Simulation summary

* Pt2YMg4 (#136), neutral boron interstitial (B_i), 28-atom supercell, elemental reference states: mBEEF (remark: doubtful: it includes the strain energy of another functional's geometry) formation enthalpy 1.20 eV
* GaTi2N (#194), aluminum atom occupying a gallium lattice site (Al_Ga), substituted fraction x = 1/8: PET-OMAD-S (machine-learned potential) ΔE_sub 0.22 eV
* Cu7P (#225), neutral copper-on-phosphorus antisite defect (Cu_P), 32-site supercell: WC density of states within about 0.4 eV of the Fermi energy 0.292 states/eV per atom
* Al3GaW3Ge2 (0 0 1) (#5), thickness t = 13.3 Å: HSE06 density of states within about 0.2 eV of the Fermi energy 0.297 states/eV per atom
* Pd2ZrSi2 (0 1 0) (#36), thickness t = 11.2 Å: HSE12s density of states within about 0.2 eV of the Fermi energy 0.378 states/eV per atom
* BaCrSeO6 (C2), neutral O vacancy (site 3 of 3), 27-atom cell: r2SCAN mean outward NN displacement Δr around the defect 0.291 Å, maximum atomic displacement in the host lattice 0.938 Å
* SnGaIrCa (0 1 0) (#36), thickness t = 10.5 Å: HSE06 theoretical energy band gap 0.00 eV
* AuPt3 (1 1 0) (#47), thickness t = 4.6 Å: r2SCAN+SOC electron work function 5.62 eV
* Sn3Ge2Si (#8): PBEsol density of states within about 0.2 eV of the Fermi energy 0.020 states/eV per atom
* Bi2Ni (0 0 1) (#205), thickness t = 9.7 Å: rev-vdW-DF2 (remark: doubtful: it includes the strain energy of another functional's geometry) surface energy per unit area 0.50 J/m^2
* rhombohedral BaTiO3 (R3m), Rb substituting for Ba, 1 in 9: N12 (remark: doubtful: it includes the strain energy of another functional's geometry) ΔE_sub 4.82 eV
* W15Li (#166), dopants far apart: r2SCAN (remark: doubtful) defect–defect interaction energy (negative if attractive) 0.117 eV
* In6PtSr2 (#164): PBEsol atomic volume 25.4 Å³ per atom
* ScTeI (#59), atomically thin sheet, 2-layer: HISS (remark: doubtful) electron effective mass 0.45 m₀
* Ga2Au2Sb (#194): PBEsol+D3(BJ) theoretical energy band gap 0.00 eV
* Fe6GaGe (P-6m2), neutral Ge-on-Fe antisite (site 2 of 2), 24-atom cell: vdW-DF-cx density of states within about 0.4 eV of the Fermi energy 0.839 states/eV per atom, spin polarization near the Fermi level -29.58 %, cell spin magnetic moment 35.24 μB, maximum spin magnetic moment on a single atom 2.183 μB